Computed values

crystal & space group & system & functional & result \\
\hline
KMgH3 & Pm-3m & +1.5% biaxial strain in the (001) plane & PBE+D3 & E$_{strained}$ − E$_{unstrained}$ 1.338 meV per atom; direction-averaged in-plane stress σ$_{ip}$ (positive for tension) 1.070 GPa \\
NbCu2 & P6422 & - & PET-MAD-S 1.6 (machine-learned potential) & atomic volume 14.1 Å³ per atom \\
Al$_2$CuNi & P4/mmm, No. 123 & ε$_{biax}$ = -1% in the (001) plane & TPSS & DOS within ~0.2 eV of E$_F$ 0.219 states/eV per atom \\
GaIn$_2$P$_3$ & Imm2, No. 44 & - & PET-MAD-S 1.6 (machine-learned potential) & Hill-averaged shear modulus G$_H$ 36.62 GPa; VRH Young's modulus 93.27 GPa; Poisson's ratio (Hill) 0.273; Vickers hardness (empirical model) 5.530 GPa; polycrystalline longitudinal elastic wave velocity v$_l$ 5.071 km s⁻¹; shear sound speed (polycrystalline) 2.832 km s⁻¹ \\
TaAuLiCl$_6$ & R3, No. 146 & -3% axial strain in the [1$\bar{1}$00] direction & rev-vdW-DF2 & E$_{strained}$ − E$_{unstrained}$ 1.713 meV per atom; tension-positive uniaxial stress -0.732 GPa \\
delta′-Ti$_2$N & - & - & GGA-PBEsol & DOS within ~0.2 eV of E$_F$ 0.431 states/eV per atom \\
In2GaAlN4 & I-4 & - & PBE+D3(BJ) & atomic volume 13.2 Å³ per atom \\
YRb$_3$F$_6$ & I4/mmm, No. 139 & - & GGA-PBEsol & formation energy per atom -3.23 eV/atom \\